DFT results

BaCu2Al3 (space group P6/mmm) by PET-OMAD-S (machine-learned potential) → K0 72 GPa
LaPtNiSn (space group R3m) by PET-OMat-S (machine-learned potential) → K0 85 GPa
Sr3MgN (space group Pm-3m) by PET-MAD-S 1.6 (machine-learned potential) → K0 36 GPa
SrZn2F6 (space group C2/m) by DFT-PBEsol → K0 62 GPa
LaTiPt2Zn (space group I-4m2) by SevenNet-l3i5 (machine-learned potential) → K0 108 GPa
Ca3MoO6 (space group C2/m) by DFT-PBEsol → K0 125 GPa
La2SnSe (space group P4/mmm) by DFT-PBEsol → K0 60 GPa
Pt7Al (space group Fm-3m) by optB86b-vdW → K0 253 GPa
ZrNiSn (space group P6_3mc) by MACE-MPA-0 (machine-learned potential) → K0 125 GPa
Cu3AuIn8 (space group Pm-3m) by PET-OMAD-S (machine-learned potential) → K0 66 GPa
In2CO (space group P-4m2) by DFT-PBEsol → K0 110 GPa
TiNbTaN3 (space group Cm) by PET-OMAD-S (machine-learned potential) → K0 290 GPa